First-principles data

Crystal; Space group; Case; Theory; Remark; Result
diamond cubic Si; Fd-3m; Pt on Si's site next to Sn on Si's site, in its lowest form at each charge; DFT-HSE06; the spin is unsure; "defect level E(+1/0) − Ev, hydrostatic strain with ΔV/V₀ = -1.5% 0.340 eV; defect level E(+1/0) − Ev, hydrostatic strain with ΔV/V₀ = +1.5% 0.364 eV; charge transition level ε(+1/0) relative to the VBM at -2% biaxial strain in the (001) plane, most favorable defect orientation 0.092 eV; charge transition level ε(+1/0) relative to the VBM at +2% biaxial strain in the (001) plane, most favorable defect orientation 0.138 eV; (+1/0) charge transition level above the VBM at -1% strain under uniaxial stress along [110], most favorable defect orientation 0.248 eV; (+1/0) charge transition level above the VBM at +1% strain under uniaxial stress along [110], most favorable defect orientation 0.260 eV"
amorphous-phase Y2O3; -; reaction Y-O + NH3 → Y-NH2 + H-O of one molecule with one Y-O bond, at one 2.16 Å bond picked as typical, with the attacked Y bonded to 6 O, and the leaving O to 4 Y at angles of 87°, 100° and 105° to the bond; PBE0-D3(BJ) on r²SCAN+rVV10 geometries; "the same calculation in r2SCAN+rVV10 missed its lab check on reaction energies; a learned potential made the glass; other bonds change too; the search is unsure in glasses with a metal; the attacked bond doesn't fully break; includes a lasting rearrangement of the glass; includes a settling of the glass itself"; energy of reaction from the separated gas molecule and glass, negative when energetically favored 0.80 eV
MoF6 on fluorinated anatase-phase TiO2(101) with terminal and bridging F densities of 5.2 and 5.2 nm⁻²; -; coverage 0.86 per nm², intact; ωB97M-V//r²SCAN+rVV10; not checked against measurements; adsorbate binding energy Eb (more negative = stronger binding) -0.29 eV
a free-standing (101) film of 6 cation layers cut from tetragonal (P42/nmc) ZrO2; -; indexed on a 3.6 × 3.6 × 5.2 Å cell, bare, doped with 1 Y for Zr and 1 interstitial H per 45 Å² cell, dopants in the middle layers; one-shot HSE06 on r²SCAN+rVV10 orbitals and geometries; "not checked against measurements; the doped film is only metastable"; Y incorporation energy (sources: bixbyite Y2O3 and H2O, sink: monoclinic ZrO2) 0.253 eV per Y
orthorhombic (Pca2_1) HfO2(001) ferroelectric capacitor with W(110) electrodes at zero bias; -; 8 cation planes thick, bcc W strained to fit the film, abrupt single-domain model, polarization counted from cubic fluorite, with 1/2 O added for each outermost cation at its top interface, polarized toward the top interface; LDA on r²SCAN+rVV10 geometries; the same calculation in HSE06 missed its lab check; "electron injection barrier at the electrode from which the polarization points away 1.49 eV; electron SBH at the interface on the head side of the polarization vector 1.78 eV; depth of the valence-band maximum below the electrode Fermi level (P away from the interface) 2.82 eV; φBp at the interface where P points from the film into the electrode 2.52 eV"
monoclinic HfO2; P21/c; Tc on Hf's site, charge -2, spin 1/2, about C1 symmetry; PBEsol on HSE06 geometries; -; "total spin population on the Hf atoms -0.01 electrons; total spin population on the O atoms 0.15 electrons; total spin population on the Tc atoms 0.86 electrons"
gas-phase dissociative ionization e⁻ + NiMe2(tmeda) → NiMe2⁺ + tmeda + 2 e⁻; -; tmeda: tetramethylethylenediamine; PBE0-D3(BJ)//ωB97X-D3(BJ); not checked against measurements; Eth (thermochemical, 0 K) 9.25 eV
MgAl2O4 spinel; Fd-3m; K on Al's site; DD-RSH-CAM; -; full width at half maximum of the emission band at room temperature for electron capture at charge -1 0.82 eV